First-principles data

crystal	theory	remark	activation barrier from the adsorbed reactant [eV]
Ru(CH₂CHCHCH)(CO)₃* fragmentation step giving Ru(CO)₃* + CH₂CHCHCH* on an Ru(0001) slab	optB88-vdW//rev-vdW-DF2	the same calculation in rev-vdW-DF2 missed its lab check; the barrier may be far too high, as the path may not begin at the reactant's lowest pose	0.49